First-principles data

GGA-PBEsol predicts that ordered ScAs₀.₅Sb₀.₅ [P4/mmm, no. 123] (remark: without LO-TO splitting) has a maximum zone-center phonon frequency (no LO-TO splitting) of 273 cm-1.

MACE-MPA-0 (machine-learned potential) predicts that TaRuCo2 [I4/mmm] (remark: without LO-TO splitting) has a maximum zone-center phonon frequency (no LO-TO splitting) of 189 cm-1.

PET-OMAD-S (machine-learned potential) predicts that Ti₆C₂N [P4₂/mnm, no. 136] (remark: without LO-TO splitting) has a maximum zone-center phonon frequency (no LO-TO splitting) of 700 cm-1.

SevenNet-0 (machine-learned potential) predicts that SrMg₂PtGa intermetallic [I4mm, no. 107] (remark: without LO-TO splitting) has a maximum zone-center phonon frequency (no LO-TO splitting) of 228 cm-1.

SevenNet-l3i5 (machine-learned potential) gives HfAu₅ intermetallic [Cmmm, no. 65] (remark: without LO-TO splitting) a maximum zone-center phonon frequency (no LO-TO splitting) of 125 cm-1.

GGA-PBEsol gives Ag₇Cu₃ intermetallic [P4/mmm, no. 123] (remark: without LO-TO splitting) a maximum zone-center phonon frequency (no LO-TO splitting) of 227 cm-1.

BEEF-vdW predicts that strontium tellurate (SrTeO₄) [P2/c, no. 13] (remark: without LO-TO splitting) has a maximum zone-center phonon frequency (no LO-TO splitting) of 745 cm-1.

DFT-LDA gives WNi₂Cu intermetallic [P4/mmm, no. 123] (remark: without LO-TO splitting) a maximum zone-center phonon frequency (no LO-TO splitting) of 284 cm-1.

GGA-PBEsol gives HfZr5In6 [Immm] (remark: without LO-TO splitting) a maximum zone-center phonon frequency (no LO-TO splitting) of 200 cm-1.

PET-OMAD-S (machine-learned potential) predicts that BaGeP2 [I-42d] (remark: without LO-TO splitting) has a maximum zone-center phonon frequency (no LO-TO splitting) of 366 cm-1.

GGA-PBEsol gives Pb₄CdS₃Se₂ [I4mm, no. 107] (remark: without LO-TO splitting) a maximum zone-center phonon frequency (no LO-TO splitting) of 211 cm-1.

GGA-PBEsol predicts that Fe₆Ga intermetallic [R3̄m, no. 166] (remark: without LO-TO splitting) has a maximum zone-center phonon frequency (no LO-TO splitting) of 294 cm-1.

PET-OMat-S (machine-learned potential) predicts that Ag₃InGa₃ intermetallic [P6₃/mmc, no. 194] (remark: without LO-TO splitting) has a maximum zone-center phonon frequency (no LO-TO splitting) of 185 cm-1.

GGA-PBEsol gives NiAu₂Zn₃ intermetallic [P4/mmm, no. 123] (remark: without LO-TO splitting) a maximum zone-center phonon frequency (no LO-TO splitting) of 217 cm-1.

GGA-PBEsol gives Au₄Ag₃Al intermetallic [P4/mmm, no. 123] (remark: without LO-TO splitting) a maximum zone-center phonon frequency (no LO-TO splitting) of 272 cm-1.

MACE-MPA-0 (machine-learned potential) gives the calcium tungsten nitride Ca₃W₂N₆ [I4/mmm, no. 139] (remark: without LO-TO splitting) a maximum zone-center phonon frequency (no LO-TO splitting) of 902 cm-1.

GGA-PBEsol predicts that the manganese rhodium germanide Mn₂Rh₃Ge [P3̄m1, no. 164] (remark: without LO-TO splitting) has a maximum zone-center phonon frequency (no LO-TO splitting) of 261 cm-1.

EAM (force field) gives Zr₃Fe₂Cu intermetallic [P4/mmm, no. 123] (remark: without LO-TO splitting) a maximum zone-center phonon frequency (no LO-TO splitting) of 234 cm-1.

PET-OMat-S (machine-learned potential) gives Ca5Mg4Al [P4/mmm] (remark: without LO-TO splitting) a maximum zone-center phonon frequency (no LO-TO splitting) of 207 cm-1.

EAM (force field) predicts that TaW₅Mo₄ intermetallic [P4/mmm, no. 123] (remark: without LO-TO splitting) has a maximum zone-center phonon frequency (no LO-TO splitting) of 239 cm-1.

PET-OMat-S (machine-learned potential) predicts that Mn₃Co₇ intermetallic [P4/mmm, no. 123] (remark: not the ground state; without LO-TO splitting) has a maximum zone-center phonon frequency (no LO-TO splitting) of 255 cm-1.

GGA-PBEsol predicts that the lanthanum cobalt carbide LaCoC [P2₁/c, no. 14] (remark: without LO-TO splitting) has a maximum zone-center phonon frequency (no LO-TO splitting) of 719 cm-1.

SevenNet-l3i5 (machine-learned potential) gives the titanium ruthenium nickel antimonide Ti₂RuNiSb₂ [I4̄2d, no. 122] (remark: without LO-TO splitting) a maximum zone-center phonon frequency (no LO-TO splitting) of 242 cm-1.

GGA-PBEsol predicts that the vanadium manganese cobalt silicide VMnCoSi [F4̄3m, no. 216] (remark: without LO-TO splitting) has a maximum zone-center phonon frequency (no LO-TO splitting) of 352 cm-1.